Calculated properties

Formula  Space group  System  Functional  Result
tetragonal Au2AgAl  P4/mmm, No. 123  with the lattice vectors of Au2AgZn  PBEsol  ρλ figure of merit for basal-plane transport 9.766 10⁻¹⁶ Ω m²; ρ_0λ along c 10.63 10⁻¹⁶ Ω m²
NbZrC  P3m1  -  r2SCAN  ρλ figure of merit for basal-plane transport 8.571 10⁻¹⁶ Ω m²; ρ_0λ along c 9.900 10⁻¹⁶ Ω m²
In2SbTe  P4/mmm  -  r2SCAN  ρλ figure of merit for basal-plane transport 16.26 10⁻¹⁶ Ω m²; ρ_0λ along c 18.15 10⁻¹⁶ Ω m²
trigonal CaMgPd2Al2  P-3m1, No. 164  -  PBEsol  ρλ figure of merit for basal-plane transport 9.251 10⁻¹⁶ Ω m²; ρ_0λ along c 14.03 10⁻¹⁶ Ω m²; Hill-averaged Poisson ratio 0.278; polycrystalline P-wave velocity 4.756 km s⁻¹; polycrystalline transverse sound velocity 2.636 km s⁻¹; elastic-constant Debye temperature T_D 328.6 K
Y2SbTe  P4/mmm  on the lattice of In2SbTe  PBEsol  ρλ figure of merit for basal-plane transport 19.30 10⁻¹⁶ Ω m²; ρ_0λ along c 19.17 10⁻¹⁶ Ω m²
face-centered cubic Au  -  +1.5% strain along [111], no Poisson relaxation  WC  ρλ figure of merit for basal-plane transport 8.490 10⁻¹⁶ Ω m²; ρ_0λ along c 8.582 10⁻¹⁶ Ω m²; energy relative to the unstrained structure 1.833 meV atom⁻¹; stress along the uniaxial loading direction (positive for tension) 2.614 GPa
hexagonal Ti2AuNiAl2  P-6m2, No. 187  -  PBEsol  ρλ figure of merit for basal-plane transport 24.89 10⁻¹⁶ Ω m²; ρ_0λ along c 4.283 10⁻¹⁶ Ω m²; Hill-averaged Poisson ratio 0.321; polycrystalline P-wave velocity 5.450 km s⁻¹; polycrystalline transverse sound velocity 2.801 km s⁻¹; elastic-constant Debye temperature T_D 380.0 K
tetragonal SrCuGa3  I4mm, No. 107  -  PBEsol  ρλ figure of merit for basal-plane transport 10.65 10⁻¹⁶ Ω m²; ρ_0λ along c 14.87 10⁻¹⁶ Ω m²; Hill-averaged Poisson ratio 0.267; polycrystalline P-wave velocity 4.285 km s⁻¹; polycrystalline transverse sound velocity 2.417 km s⁻¹; elastic-constant Debye temperature T_D 299.1 K